DFT results

At the PBEsol+DMFT level, Ti3Cd (P63/mmc) shows a calculated band gap of 0.00 eV.

In experiments on unstrained BN (hexagonal, P63/mmc), the band gap is 6.5 eV (approximate value). According to RS-DDH, hexagonal BN (ε_[1-100] = +0.75%, uniaxial) has a calculated band gap of 6.26 eV.